Calculated properties

[r²SCAN] orthorhombic RhPt₂Cu in Cmmm, #65: shear modulus μ = 106 GPa, tensile modulus = 279 GPa
[r2SCAN+U] tetragonal CaCo₂O₄ in I4₁/a, #88: net magnetic moment μ = 0.00 Bohr magnetons per atom
[r²SCAN] TlHf2N3 in P21/m: formation enthalpy = -1.37 eV per atom
[r²SCAN] Sc4Bi2O in I4/mmm, (001) surface: surface formation energy = 0.52 J/m²
[r²SCAN] orthorhombic Y₃Al in Cmcm, #63, face: (0 1 0), element: Al: E_surf of the energetically most favourable (010) termination = 0.94 J/m²
[r2SCAN+rVV10] hexagonal LaIr₃B₂ in P6/mmm, #191, (101̄1) slab: surface formation energy = 1.87 J/m²
[r²SCAN] monoclinic Y₄AlO₆(AsO₄) in Cc, #9, (101̄) slab: surface formation energy = 1.19 J/m²
[r²SCAN] cubic Li₂CuAl in F4̄3m, #216: density = 3.19 g cm⁻³, ΔE vs. competing phases = 9 meV per atom, cohesion energy = 2.83 eV per atom, density of states at the Fermi level = 0.31 per eV per atom